Simulation summary

## Sc₃LuS₃O₄ (space group Amm2)
HSE results
highest phonon frequency at q = 0 for the cell used in the calculation: 612.1 1/cm

## NbRbO₃ (space group R3m)
r²SCAN results
highest phonon frequency at q = 0 for the cell used in the calculation: 850.8 1/cm

## Ba₄GeP (space group P4/mmm), +5.4% shear strain between [110] and [001]
MACE-MPA-0 (machine-learned potential) results
remark: without LO-TO splitting
highest-frequency Γ mode without LO–TO splitting: 154 1/cm

## Lu₂S₂Se (space group Immm)
r²SCAN results
average electronic part of the relative permittivity: 5.942
directionally averaged long-wavelength refractive index: 2.438